At the DFT-r2SCAN level, orthorhombic PdPt$_3$Zn$_7$ (space group Cmcm) shows a mean Bader effective charge Q$_B$ of Pd of -0.49 e, a mean Bader effective charge Q$_B$ of Pt of -0.89 e and a mean Bader effective charge Q$_B$ of Zn of 0.45 e.
According to r2SCAN+rVV10, orthorhombic RbAg$_2$AsSe$_4$ (space group I222) has a mean Bader effective charge Q$_B$ of Rb of 0.80 e, a mean Bader effective charge Q$_B$ of Ag of 0.32 e, a mean Bader effective charge Q$_B$ of As of 0.66 e and a mean Bader effective charge Q$_B$ of Se of -0.52 e.